Simulation summary

MgYAuCu [F-43m] by r²SCAN → atomic volume 19 Å^3/atom